GaN(0001) with a mixed termination of 75% Ga–NH2 and 25% Ga–NH3, etch step *Ga + *NH2 + HI(g) → *Ga-I + NH3(g) (HI turning NH2 into NH3), surface area of 1.05 nm² per cell
functional: HSE06-D3(BJ)//r2SCAN+rVV10
remark: not checked against measurements; the polar slab has an unscreened field
reaction energy (from the separated reactants to the separated products, at the best site found): -1.23 eV
reaction energy (from the separated reactants to the adsorbed products, before desorption): -1.08 eV

β-phase Si3N4 (0001) surface with areal densities of 6.0 NH2/nm² and 6.0 NH/nm², band of the symmetric C-H stretch of CH3 bonded to C (one mode per cell) at the reacting site after the step N-Hf(NH2)(NEtMe)2* + NH3 → N-Hf(NH2)2(NEtMe)* + HNEtMe (earlier: Hf(NEtMe)4 binds at N-H and loses NEtMe as HNEtMe, then NH3 replaces the grafted group's NEtMe with NH2, releasing HNEtMe), in-plane cell area of 1.5 nm²
functional: DFT (PBEsol)
remark: not checked against measurements; the product may have lower forms
infrared intensity (per cell, field normal to the surface): 0.2 km/mol

near-interface Si vacancy in HfO2/Si(001), 0.3 Å into the Si from interface 2, the lower (001) face of Si against HfO2, at a site bonded to 2 O + 2 Si
functional: HSE06 hybrid DFT
remark: one site in one model
net spin moment (charge state -3): 1 μB
shortest distance across the vacancy, O-O (charge state -3): 2.67 Å
largest Hirshfeld spin of one atom, on Si (charge state -3): 0.22 μB

amorphous In-Ga-Zn-O (In:Ga:Zn = 3:1:1), O atom (bonded to 3 In and 1 Zn; 3.61 Å from the defect) at an O vacancy holding one H (charge +1; as H on metal; the missing O was bonded to 2 In, 1 Ga and 1 Zn; nearest metals Ga at 1.8 Å, Zn at 2.3 Å, In at 2.6 Å, In at 2.9 Å and In at 3.1 Å)
functional: LAK on r2SCAN geometries
remark: such values missed their lab check; a learned potential made the glass
quadrupole coupling C_Q of ¹⁷O: 2.15 MHz

alpha-quartz silicon(IV) oxide in P3_221, pair made of S at the O position and the Na interstitial (S_{O}–Na_{i}), ground-state structure at each charge state q
functional: HSE06 hybrid DFT
remark: not checked against measurements
transition level above valence band (0/-1): 5.50 eV

third transition state in the aqueous cleavage of the Si-H bond of SiH-H on an edge of a ten-atom cage cut from silicon and capped with H, as on a (100) face (a cluster model of silicon) by OH⁻ with N(CH3)4⁺, 3 further explicit waters, etchant at 1 mol/L, its parts already together, associative path; at this point: H transfer
functional: B3LYP-D4/C-PCM
Si-H distance (bond to the leaving group): 3.375 Å
magnitude of the imaginary frequency: 858 cm-1

Mo-decorated Σ7(321)/[-111] STGB in fcc-Rh, GB solute coverage = 1.23 atoms nm⁻²
functional: DFT (PBEsol)
remark: the same calculation in r2SCAN missed its lab check; the solute's site lies off the boundary plane
segregation energy from its most stable site in bulk Rh (negative if bound) (most stable site): -0.02 eV

reaction Si2H6* → SiH3SiH2* + H* on Si-terminated MnP-type RhSi(011) (axes b < a < c) precovered with 4.4 CH2CHCH2 per nm², in-plane cell area 1.58 nm²
functional: rev-vdW-DF2
remark: this method missed its lab check on clean surfaces' barriers; the layer rearranges into a higher form than its reference, and a lower one may exist; the barrier may be too high, as the path starts above the reactants' lowest state; the saddle is mainly another motion than the bond's breaking
reverse activation barrier from the separately adsorbed products: 2.06 eV

an O vacancy with added NH near the interface of orthorhombic HfO2(100) on amorphous SiO2, 0.7 Å into the orthorhombic HfO2 from interface 1
functional: HSE06 hybrid DFT
remark: one site in one model; the passivant doesn't stay bonded at the defect; its depth differs with its charge
net spin moment (charge state +3): 1 μB
largest Hirshfeld spin of one atom, on N (charge state +3): 0.62 μB

Ga_Al near the a-Al2O3/a-In3GaZn2O8 interface, 0.5 Å into the amorphous Al2O3 from interface 1, at a site bonded to 4 O, Fermi level at the VBM of amorphous In3GaZn2O8, against α-Ga and fcc Al
functional: HSE06 hybrid DFT
remark: one site in one model; a hybrid's energy for a metal is a doubtful reference; not checked against measurements
formation energy (charge 0): 2.93 eV

ruthenium at the symmetric [1-10] tilt boundary Σ3 (112) of fcc iridium, GB solute coverage = 1.38 atoms nm⁻²
functional: r2SCAN meta-GGA
remark: this method missed its lab check; the solute's site lies off the boundary plane
segregation energy from its most stable site in bulk Ir (negative if bound) (most stable site): 0.02 eV

wurtzite beryllium monoxide in P6_3mc, Cr interstitial (Cr_{i})
functional: r2SCAN meta-GGA
remark: the guest may have taken a host atom's site; this charge state isn't settled; may be far off, from a poor partition
Bader charge of the Cr atom (defect charge -1): -0.38 e

amorphous Ga-Zn-O with Ga:Zn = 1:5, O atom (bonded to 4 Zn; 2.49 Å from the defect) at an O vacancy holding one H (charge -1; as H on metal; the missing O was bonded to 1 Ga and 2 Zn; nearest metals Ga at 1.5 Å, Zn at 1.5 Å, Zn at 1.9 Å, Zn at 3.1 Å and Zn at 3.2 Å)
functional: r2SCAN meta-GGA
remark: not checked against measurements; a learned potential made the glass; it may ionize in a larger cell; metals trap two of the electrons, and in HSE06 such forms are almost never as stable as charge +1; without the cell's charged background, about 0.2 eV higher per unit of positive charge; with the core hole its sign may differ
initial-state O 1s binding-energy shift (relative to its element's mean in the defect-free film): -0.36 eV
initial-state O 1s binding-energy shift (relative to the same atom without the defect): -0.13 eV

Si(100)-(2×1), with one H on each dimer atom, reaction Si-H* + SiH2(NHtBu)2 → Si-NHtBu* + SiH3(NHtBu) (ligand's swap with surface hydrogen), 1.18 nm² cell
functional: HSE06-D3(BJ)//r2SCAN+rVV10
remark: not checked against measurements
activation barrier (from the adsorbed state): 1.39 eV
transition-state energy (relative to the separated reactants): 0.68 eV
reverse barrier (from the adsorbed products): 1.19 eV
overall barrier (largest rise from any state to a later one, desorption included): 1.39 eV

short-circuited Mo(110)/HfO2(001)/Mo(110) capacitor with a polar Pca2_1 film, 8 cation planes thick, bcc Mo strained to fit the film, abrupt single-domain model, polarization counted from cubic fluorite, with 1/2 H added for each outermost cation at its top interface, at the top electrode
functional: r2SCAN+rVV10
remark: this method missed its lab check; includes any change in the interface's bonding
change in the electron barrier on polarization switching (pointing away from the electrode minus toward it): -0.43 eV
effective screening length: -0.032 Å

cubic scandium sesquioxide, Ru at the Sc position (Ru_{Sc}), lattice site of multiplicity 8 and Wyckoff letter a, bonded to 6 O, bond lengths averaging 2.12 Å
functional: DD-RSH-CAM
remark: less sure for a partly filled d or f shell; the carriers may be the host's own; a charge may not be stable; the host's gap may be too wide
transition level above valence band (+4/+2): 0.54 eV
transition level below conduction band (+4/+2): 6.74 eV

silicon diffusion along the Σ=13 (510)[001] symmetric tilt boundary of body-centred cubic Mo
functional: DFT (PBEsol)
remark: the same calculation in r2SCAN missed its lab check
energy of the substitutional Si above the most stable state of Si there: 0.00 eV
energy of the pair of substitutional Si and a vacancy on Mo sites above the most stable state of Si there: 0.91 eV
energy of the Si interstitial or interstitialcy above the most stable state of Si there: 0.03 eV

amorphous InGaZnO4 (cooled at 3 K/ps), In atom (bonded to 6 O; 3.91 Å from the defect) at an O vacancy holding one H (charge +1; as H on metal; the missing O was bonded to 1 In, 1 Ga and 1 Zn; nearest metals Zn at 1.8 Å, In at 2.0 Å, Ga at 2.5 Å, Ga at 3.3 Å and In at 3.7 Å)
functional: LAK on r2SCAN geometries
remark: such values missed their lab check, which had only other elements; a learned potential made the glass; the sign means little, as η is near 1
quadrupole coupling C_Q of ¹¹⁵In: 80 MHz

outward diffusion of N at the Al-terminated NiAl(100) surface, the most weakly bound atom of an adsorbed layer of 4.5 N atoms/nm² (3 per cell), with the others left on the surface, from its most stable site up to 2.15 Å deep to that on the surface
functional: BEEF-vdW + harmonic transition-state theory on rescaled rev-vdW-DF2 geometries and vibrations
remark: not checked against measurements; almost no barrier, so only a formal rate
log10 of the rate constant in s⁻¹ (200 °C): 13.0
log10 of the rate constant in s⁻¹ (300 °C): 13.0
log10 of the rate constant in s⁻¹ (400 °C): 13.0

Si-substituted Hf0.25Zr0.75O2 (monoclinic, P21/c) with a Si cation fraction of 3.12%, σ = 0, single SQS configuration, Zr24Hf7SiO64
functional: r2SCAN+rVV10
density: 6.666 g/cm³
effective polar phonon frequency: 353 cm-1

the reaction SiH3Cl* → SiH2Cl* + H* on Co/Si-terminated CoSi(100) precovered with 3.2 Me-amd per nm², 1.56 nm² cell, Me-amd: N,N'-dimethylacetamidinate
functional: r2SCAN+rVV10//rev-vdW-DF2
remark: the same calculation in rev-vdW-DF2 missed its lab check on clean surfaces' barriers; the layer has a lower arrangement that the search missed; the surface itself rearranges; the layer rearranges into a higher form than its reference, and a lower one may exist; the slab's lower magnetic state isn't used; the clean surface's cell may differ in width
energy of the transition state less that on the clean surface, both relative to the gas: 0.87 eV

Zn/Si co-doped rocksalt Al0.75Sc0.25N with 4.17% Zn and 4.17% Si on the cation sites, σ = 0, single SQS configuration, Al32Sc12Si2Zn2N48
functional: DFT (PBEsol)
remark: not checked against measurements
lattice constant a: 4.174 Å

zinc-blende indium monophosphide in F-43m, pair made of Se at the P position and an In vacancy (Se_{P}–V_{In}), charge -2, atom: In with 3 P at 2.55 to 2.56 Å and 1 Se at 2.65 Å, 2.6 Å from the defect
functional: r2SCAN meta-GGA
Bader charge of In (ground state): 0.85 e
change in the Bader charge of In (from the perfect crystal): 0.03 e

the aqueous cleavage of the Ge-Si bond of Ge(SiH3)2(OH)-SiH3 (a cluster model of SiGe) by water (helped by H3PO4), 3 further explicit waters, etchant at 1 mol/L, direct path with no adduct
functional: LC-ωPBE-D3(BJ)/SMD//B3LYP-D4
remark: this method missed its lab check
Gibbs energy of the reactant complex relative to the separated reactants (25 °C): 16.9 kJ/mol
Gibbs energy of the transition state relative to the separated reactants (Ge-O forms, Ge-Si breaks and 2 H transfers, 25 °C): 177.9 kJ/mol
Gibbs energy of the product complex relative to the separated reactants (25 °C): 10.7 kJ/mol

aqueous conversion of [Y(C4H5O6)(H2O)6]²⁺ (dodecahedral, singlet, ligand bound by 1 alcohol OH and 1 carboxyl O, protonated at alcohol O, carboxyl O and coordinated alcohol O) to [Y(C4H5O6)(H2O)5]²⁺ (dodecahedral, singlet, ligand bound by 2 alcohol OH and 1 carboxyl O, protonated at carboxyl O and coordinated alcohol O ×2), balanced by liquid water; ligand, in any protonation state: L-tartrate
functional: PBE0-D3(BJ)/SMD//B3LYP-D4 with no outer waters
remark: not checked against measurements
standard Gibbs energy change at 25 °C: 18.6 kJ/mol

TaC in Fm-3m, Cd migration by the vacancy mechanism, on C's site, paired with a vacancy of C
functional: r2SCAN meta-GGA
Bader charge of Cd (in the lowest state): -0.64 e
magnetic moment of Cd (in the lowest state): 0 μB
relaxation volume (in the lowest state): 13.3 Å³
shortest Cd-Ta distance (in the lowest state): 2.51 Å
shortest Cd-C distance (in the lowest state): 3.12 Å

Zn substituted for one Mo atom 4.6 Å beneath the Mo/Si-terminated tetragonal MoSi2(110) surface
functional: rev-vdW-DF2
height of Zn above the clean surface's top atoms: -4.36 Å
displacement of Zn from the lattice site: 0.20 Å
distance from Zn to the nearest Si: 2.62 Å
distance from Zn to the nearest Mo: 3.06 Å
Bader charge of Zn: 0.23 e
largest displacement of a host atom: 0.17 Å

2H-phase MoSe2 (P63/mmc) with 2.08% F-for-Se substitution (dopant concentration 6.7×10²⁰ cm⁻³), 3D bulk layered phase, charge-neutral ordered dopants, undoped r2SCAN+rVV10 cell, dopant site with only a mirror plane (m), no spin-orbit
functional: LAK on r2SCAN+rVV10 geometries
remark: not checked against measurements; another form is close in energy, and other methods may prefer it
shift of the valence band edge on doping (aligned at the host's cores): -0.009 eV
spectral weight kept by the valence band edge: 98 %
share of the valence band edge on F: 0.2 %
spin splitting of the valence band edge (minority minus majority): 0.018 eV
shift of the conduction band edge on doping (aligned at the host's cores): -0.003 eV
spectral weight kept by the conduction band edge: 86 %

(100)-oriented NiO with a clean surface, ligand transfer O* + SOCl2 → O-SOCl* + Cl*, which hands Cl to a top Ni atom (originally bonded to 5 O), surface area of 1.38 nm² per cell
functional: r2SCAN+rVV10
remark: the saddle covers only a later part of the step; the saddle may be that of another motion
Bader charge of the reacting Ni atom at the transition state: 1.24 e
Bader charge of the reacting O atom at the transition state: -1.34 e
Bader charge of the reacting S atom at the transition state: 2.20 e
Bader charge of the reacting Cl atom at the transition state: -0.67 e

bare wurtzite ZnO(10-10) surface, C atom (in C2H6In; bonded to 3 H and In; one of 2 alike) of the adsorbed product of the step InMe3 → InMe2* + Me*, surface coverage 0.75 nm⁻²
functional: HSE06 ΔSCF on r2SCAN+rVV10 geometries
remark: not checked against measurements; the product may have lower forms
core-level C 1s binding-energy shift (relative to C bonded to 3 H and In in gaseous InMe3): -0.30 eV

Co diffusion along the Σ7 (0001) twist grain boundary in hcp Ru
functional: DFT (PBEsol)
remark: the same calculation in r2SCAN missed its lab check
migration barrier of the pair of substitutional Co and a vacancy on Ru sites (along [3-1-20]): 1.73 eV
migration barrier of the pair of substitutional Co and a vacancy on Ru sites (along [-15-40]): 1.73 eV

wurtzite aluminium nitride in P6_3mc, Tc at the Al position (Tc_{Al}), spin-polarized, total moment 4 μB at charge state 0 and 5 μB at charge state -1, not the lowest-energy structure but a metastable one at charge state 0
functional: r2SCAN meta-GGA
remark: such values missed their lab check
emission width at 0 K (electron capture at charge 0): 0.51 eV
emission width at 0 K (hole capture at charge -1): 0.49 eV